First-principles data

gas-phase ion-pair formation e⁻ + SiF4(NHMe2) → SiF3(NHMe2)⁺ + F⁻ + e⁻ | CCSD(T)//ωB97X-D3(BJ) (remark: not checked against measurements) | E_th (thermochemical, 0 K): 8.50 eV
wurtzite GaN (P63mc), Mn on Ga's site next to O on N's site, charge 0, spin 5/2, about Cs symmetry, nucleus: Ga with 4 N at 1.92 to 1.96 Å, 3.17 Å from the atom with the most spin, mean of 2 alike | HSE06 | C_Q(⁶⁹Ga): -9.33 MHz | electric field gradient asymmetry parameter: 0.17 | spin density integrated over the atom's Voronoi cell: 0.007 electrons | net s-electron spin within the atom's projector augmented-wave sphere: 0.002 electrons | integrated p spin density inside the atomic PAW sphere: 0.003 electrons | atomic d spin population ρ_d (PAW sphere): 0.002 electrons
clean (101) face of TiO₂ in the anatase structure, Cl atom (bonded to Mo, and to Ti of the surface; Cl-Mo 2.86 Å, Cl-surface Ti 2.39 Å) of intact adsorbed MoOCl4, surface concentration Γ = 0.86 nm⁻² | r2SCAN+rVV10 (remark: partly dissociated, with a bond stretched by over 18%; at best metastable, as a reacted form is lower) | height relative to the topmost heavy atom of the surface before adsorption: 1.5 Å
bare Cu₂O (111) substrate, C atom (in C4H10Al; bonded to 2 H, C and Al; one of 2 alike) of reacted AlEt3 (split into C4H10Al (on Cu and O) and C2H5O (with O from the slab, with no bond to the surface)), surface concentration Γ = 0.81 nm⁻² | PBEsol ΔSCF on r2SCAN+rVV10 geometries (remark: its lab check passed, but had no case like this; another termination may be more stable; the surface is metastable, as it has a lower form; other products may be lower) | C 1s BE (vs. E_vac of the adsorbate-free surface, one-point calibration to experiment): 289.12 eV
a-In–Ga–Zn–O with cation ratio In:Ga:Zn = 1:4:1, In atom (neighbours O at 2.11, 2.14, 2.19, 2.21, 2.33 and 2.45 Å; nearest metal Ga at 3.04 Å; 4.19 Å from the defect) at an O vacancy holding one H (charge 0; as H on metal; the missing O was bonded to 2 Ga and 1 Zn; nearest metals Ga at 1.8 Å, Ga at 1.9 Å, Zn at 2.1 Å, Zn at 3.5 Å and In at 3.7 Å) | HSE06 on r2SCAN geometries (remark: a learned potential made the glass; it may ionize in a larger cell; this form is never the stable one in HSE06) | s-channel spin population in the atom's projector augmented-wave sphere: 0.002 electrons | p component of the local spin magnetization in the PAW sphere: 0.000 electrons | spin-up minus spin-down d occupation in the atom's PAW sphere: 0.000 electrons
reaction CoH(PF3)4(g) + (CH3)3CNH2(g) → Co(s) + 4 PF3(g) + 1/4 C2H4(g) + HCN(g) + 5/2 CH4(g) | ωB97M-V with measured sublimation enthalpies (remark: this method missed its lab check) | ΔH_rxn(298 K): 1.73 eV
a-GaZnO (Ga:Zn = 1:5), O atom (bonded to 1 Ga and 3 Zn at 1.86 to 2.30 Å), defect-free, melt-quenched sample 7 | r2SCAN (remark: such values missed their lab check; a learned potential made the glass) | ¹⁷O quadrupolar coupling constant C_Q: -2.97 MHz | quadrupolar asymmetry parameter η_Q: 0.81
excess sulfur atom in a-TiSi, in one cell, at the most stable site, with nearby atoms Ti 2.28, Ti 2.30, Ti 2.38, Ti 2.50, Ti 2.54, Ti 2.69, Ti 2.72 Å away, without zero-point energy | RPBE on rescaled r2SCAN geometries (remark: not checked against measurements; a site's energy may be too low, if the glass itself settled; a most stable site has a host atom moved to another place, and a lower one may have been missed; a learned potential made the glass) | E_sol (most stable site, per atom, vs. triplet S₂ gas): -1.92 eV
bare rutile SnO2(110), ordered monolayer of the carboxylic acid C7H6O2 (R-COOH → RCOO* + H*, R = phenyl, H* on a surface anion), 2.33 molecules per nm², 1 per cell | rev-vdW-DF2 (remark: this kind of calculation missed its lab check; sensitive to the slab's thickness; such changes were mostly too negative) | vacuum level shift ΔE_vac on coating, excluding band bending: -2.47 eV
(100)-(2×1) Si₀.₅Ge₀.₅ with one Cl on each dimer atom, etch step Cl(g) → Cl (on its neighbour Si), with none of the surface's bonds parted (the first reaction of Cl• near the Si-Si back bond of (*Ge)(*GeCl)(*Si)SiCl), 1.22 nm^2 surface supercell | r2SCAN+rVV10 (remark: its electronic state is in doubt; one random arrangement of the alloy; the etchant has already bound at the start; the saddle may be that of another motion; without the halogen atom's spin-orbit coupling) | zero-point energy correction to the transition-state energy, relative to the separated reactants: 0.01 eV
aqueous-phase H₂O₂/HF oxidation of the Si–Si bond in a SiH₂F-SiH₃ cluster representing silicon, 3 extra waters included explicitly, relative to the preassociated etchant at 1 M, single-step oxidation path | ωB97M-V/C-PCM//B3LYP-D4 (remark: this method missed its lab check) | activation free energy at 25 °C (largest rise from the reactants or any earlier minimum): 84.6 kJ mol⁻¹ | log10 of the Eyring rate constant per bond (s⁻¹) at 25 °C and 1 M preassociated etchant: -2.0
SiCl₃F* dissociation to SiCl₃* + F* over Si-terminated HfSi(210) (lattice constants b < c < a) | optB88-vdW//rev-vdW-DF2 (remark: the same calculation in rev-vdW-DF2 missed its lab check; the path may rise further; only an estimate, as no saddle converged; further bonds break past the saddle) | barrier height from the adsorbed reactant to the transition state: 0.11 eV | apparent activation energy relative to the gas-phase reactant: -0.59 eV